## monoclinic HfO$_2$ (space group P2$_1$/c, no. 14), Hf-site Sr, charge -1, spin 1/2, about C1 symmetry, nucleus: Sr with 7 O at 2.28 to 2.48 Å, part of the defect, 2.38 Å from the atom with the most spin
r2SCAN on HSE06 geometries results
remark: this charge is never the stable one
C$_Q$(⁸⁷Sr): 78.5 MHz
integrated spin magnetization in the atom's Voronoi volume: 0.017 electrons

## monoclinic ZrO2 (space group P21/c), Cl on O's site next to Sr on Zr's site, charge -2, spin 1/2, on the O site with 3 Zr at a mean 2.09 Å, about C1 symmetry, nucleus: Sr with 6 O at 2.28 to 2.52 Å and 1 Cl at 2.74 Å, part of the defect, 3.64 Å from the atom with the most spin
DD-PBE0 on HSE06 geometries results
C$_Q$(⁸⁷Sr): 56.4 MHz
integrated spin magnetization in the atom's Voronoi volume: 0.001 electrons

## tetragonal SrTiO$_3$, Ti-site Pd, charge -1, spin 1/2, about C1 symmetry, nucleus: Sr with 12 O at 2.56 to 2.90 Å, 3.39 Å from the atom with the most spin
HSE06 hybrid DFT results
remark: some of the distortion may be the host's own; the sign means little, as η is near 1
C$_Q$(⁸⁷Sr): -12.7 MHz
asymmetry parameter η: 0.95

## hexagonal La$_2$O$_3$ (space group P-3m1, no. 164), complex formed by La-site Y and La-site Sr, charge 0, spin 1/2, about C1 symmetry, nucleus: Sr with 7 O at 2.42 to 2.88 Å, part of the defect, 2.72 Å from the atom with the most spin
PBEsol on HSE06 geometries results
remark: a lower, rearranged state exists
C$_Q$(⁸⁷Sr): 50.9 MHz
integrated spin magnetization in the atom's Voronoi volume: -0.004 electrons